DFT-r2SCAN predicts that Cs2TaTe3O12 (R-3m) has a nearest-neighbour Te–O distance of 1.93 angstrom, a nearest-neighbour Ta–O distance of 1.98 angstrom and a nearest-neighbour Cs–O distance of 3.19 angstrom.
r2SCAN+rVV10 predicts that Ag₂NaSrTe₄ (I4mm, No. 107) has a nearest-neighbour Ag–Te distance of 2.85 angstrom, a NN Te–Te separation of 3.13 angstrom, a nearest-neighbour Na–Te distance of 3.28 angstrom and a nearest-neighbour Sr–Te distance of 3.33 angstrom.
r2SCAN+rVV10 gives Ba₂Sb₂Sn (Immm, No. 71) a NN Sb–Sb separation of 2.97 angstrom, a nearest-neighbour Sn–Sb distance of 3.22 angstrom and a nearest-neighbour Ba–Sb distance of 3.59 angstrom.
DFT-r2SCAN gives Na₃S₄V (P4̄2₁c, No. 114) a nearest-neighbour V–S distance of 2.13 angstrom and a nearest-neighbour Na–S distance of 2.82 angstrom.
DFT-r2SCAN gives Sc4InGaN2 (P-6m2) a nearest-neighbour Sc–N distance of 2.22 angstrom, a nearest-neighbour Sc–Ga distance of 2.93 angstrom and a nearest-neighbour Sc–In distance of 3.14 angstrom.
DFT-r2SCAN gives GeNaO₅Te (C2/c, No. 15) a nearest-neighbour Ge–O distance of 1.76 angstrom, a nearest-neighbour Te–O distance of 1.98 angstrom and a nearest-neighbour Na–O distance of 2.33 angstrom.
DFT-r2SCAN predicts that ordered LaHf₀.₅Zr₀.₅P₂ (P2/m, No. 10) has a nearest-neighbour Hf–P distance of 2.68 angstrom, a nearest-neighbour Zr–P distance of 2.70 angstrom and a nearest-neighbour La–P distance of 2.94 angstrom.
r2SCAN+rVV10 predicts that InAlSe2 (C2/m) has a nearest-neighbour Al–Se distance of 2.37 angstrom and a nearest-neighbour In–Se distance of 2.84 angstrom.
DFT-r2SCAN predicts that Al₂Ir₃La₅ (I2₁3, No. 199) has a nearest-neighbour Ir–Al distance of 2.65 angstrom and a nearest-neighbour La–Ir distance of 2.83 angstrom.
DFT-r2SCAN gives La₆Mg₅Sb (Cmmm, No. 65) a nearest-neighbour La–Mg distance of 3.34 angstrom and a nearest-neighbour La–Sb distance of 3.40 angstrom.
DFT-r2SCAN gives F₈H₂IrNa₂ (C2/m, No. 12) a nearest-neighbour H–F distance of 0.96 angstrom, a nearest-neighbour Ir–F distance of 1.92 angstrom and a nearest-neighbour Na–F distance of 2.35 angstrom.
r2SCAN+rVV10 predicts that InMnSe₅Sn₂ (Cmc2₁, No. 36) has a nearest-neighbour In–Se distance of 2.56 angstrom, a nearest-neighbour Mn–Se distance of 2.57 angstrom and a nearest-neighbour Sn–Se distance of 2.72 angstrom.
DFT-r2SCAN gives BaGaIn₂Sn (Imm2, No. 44) a nearest-neighbour In–Ga distance of 2.84 angstrom, a nearest-neighbour In–Sn distance of 2.87 angstrom, a NN In–In separation of 2.90 angstrom and a nearest-neighbour Ba–Ga distance of 3.63 angstrom.
r2SCAN+U predicts that BaFeO₄Rb₂ (I4̄, No. 82) has a nearest-neighbour Fe–O distance of 1.80 angstrom, a nearest-neighbour Ba–O distance of 2.54 angstrom and a nearest-neighbour Rb–O distance of 2.77 angstrom.
DFT-r2SCAN gives NiIrZn (C2/m) a nearest-neighbour Ni–Ir distance of 2.57 angstrom and a nearest-neighbour Ni–Zn distance of 2.57 angstrom.
r2SCAN+rVV10 gives BeTe₂Zn (Pmc2₁, No. 26) a nearest-neighbour Be–Te distance of 2.44 angstrom and a nearest-neighbour Zn–Te distance of 2.61 angstrom.
DFT-r2SCAN predicts that NaLiNb2Se4 (P-3m1) has a nearest-neighbour Nb–Se distance of 2.63 angstrom, a nearest-neighbour Li–Se distance of 2.68 angstrom and a nearest-neighbour Na–Se distance of 2.92 angstrom.
DFT-r2SCAN predicts that Ge₄La₂Rh₃Zn (P4̄m2, No. 115) has a nearest-neighbour Rh–Ge distance of 2.46 angstrom, a nearest-neighbour Zn–Ge distance of 2.56 angstrom and a nearest-neighbour La–Ge distance of 3.28 angstrom.
DFT-r2SCAN predicts that AuGa₄In (C2/m, No. 12) has a NN Ga–Ga separation of 2.60 angstrom, a nearest-neighbour Au–Ga distance of 2.69 angstrom and a nearest-neighbour Au–In distance of 2.87 angstrom.
r2SCAN+rVV10 predicts that C₂₆H₃₈CuN₄O₈ (P1, No. 1) has a nearest-neighbour H–C distance of 1.07 angstrom, a nearest-neighbour C–O distance of 1.23 angstrom, a nearest-neighbour N–C distance of 1.33 angstrom and a nearest-neighbour Cu–O distance of 1.93 angstrom.
DFT-r2SCAN predicts that Ca₂Pt₂Sn₃ (C2/m, No. 12) has a nearest-neighbour Pt–Sn distance of 2.70 angstrom and a nearest-neighbour Ca–Pt distance of 3.12 angstrom.
DFT-r2SCAN predicts that ordered Ba₀.₇₅Sr₀.₂₅B₆ (P4/mmm, No. 123) has a NN B–B separation of 1.70 angstrom, a nearest-neighbour Sr–B distance of 3.10 angstrom and a nearest-neighbour Ba–B distance of 3.13 angstrom.
r2SCAN+rVV10 gives AsClRb₄ (I4₁/amd, No. 141) a nearest-neighbour Rb–As distance of 3.45 angstrom and a nearest-neighbour Rb–Cl distance of 3.49 angstrom.
DFT-r2SCAN predicts that As₄HfNi₄TiZr (Pm, No. 6) has a nearest-neighbour Ni–As distance of 2.35 angstrom, a nearest-neighbour Hf–As distance of 2.58 angstrom, a nearest-neighbour Ti–As distance of 2.66 angstrom and a nearest-neighbour Zr–As distance of 2.70 angstrom.